Simulation summary

With r2SCAN meta-GGA, we obtain for Zr2Hg [No. 139] a net spin moment of 0.00 μB/atom.